{"formula": "Cr5Ta3", "sg": "Cmmm", "case": "uniaxially strained by +1.5% along [010]", "xc": "DFT (r2SCAN)", "volume [Å³/atom]": 14}
{"formula": "Cu2Ba2AsSbF2", "sg": "P4mm", "case": "biaxially strained by -2.4% in the (001) plane", "xc": "DFT (PBEsol)", "remark": "doubtful", "energy relative to the unstrained cell [meV/atom]": 5.985}
{"formula": "C4F6", "sg": "R-3m", "case": "under biaxial strain of +3% in the (0001) plane, other dimensions fixed", "xc": "TASK", "theoretical smallest direct gap [eV]": 7.240}
{"formula": "In7As5Sb2", "sg": "R3m", "xc": "DFT (r2SCAN)", "volume [Å³/atom]": 30}
{"formula": "C26H26Br2N2O3", "sg": "P-1", "xc": "HSE06+D3(BJ)", "remark": "doubtful: the cell isn't fully relaxed", "theoretical smallest direct gap [eV]": 1.773, "hole mass (harmonic mean over directions) [m_e]": 2.702}
{"formula": "Cr2IrSbO8", "sg": "Cmmm", "case": "+1.5% strain along [001], no Poisson relaxation", "xc": "DFT (r2SCAN)", "remark": "doubtful", "density of states within about 0.4 eV of the Fermi level [states/eV per atom]": 0.206, "spin polarisation near the Fermi level [%]": 82.67, "largest spin moment on one atom [μB]": 2.674, "energy relative to the unstrained cell [meV/atom]": 3.382, "uniaxial stress, positive in tension [GPa]": 7.331}
{"formula": "SnCd2S2Te", "sg": "P3m1", "xc": "PET-MAD-S 1.6 (machine-learned potential)", "bulk modulus [GPa]": 56}
{"formula": "chromium(II) oxide", "sg": "P4_2/mmc", "case": "under biaxial strain of -2.4% in the (001) plane, other dimensions fixed", "xc": "MACE-MPA-0 (machine-learned potential)", "remark": "doubtful: it relaxed to a cell whose proportions differ from the given one's by over 8%", "energy relative to the unstrained cell [meV/atom]": 12.05, "mean in-plane stress, positive in tension [GPa]": -6.609}
{"formula": "Ni3Si", "sg": "Fm-3m", "xc": "HISS", "theoretical band gap [eV]": 0.0, "observed": "Ni3Si (Pm-3m): band gap = 0 eV (metallic, no gap)"}
{"formula": "CaLa2TiP4", "sg": "P2/m", "xc": "SCAN+rVV10", "theoretical band gap [eV]": 0.0}
{"formula": "LaFCl2", "sg": "P6_3/mmc", "case": "biaxially strained by -1.6% in the (0001) plane", "xc": "r²SCAN+D3(BJ)", "energy relative to the unstrained cell [meV/atom]": 6.798, "mean in-plane stress, positive in tension [GPa]": -2.757}
{"formula": "AgGdMg2", "sg": "I4/mmm", "case": "pressurized to 1.5 GPa", "xc": "hybrid DFT (HSE06)", "magnetic moment [μB/atom]": 0.0}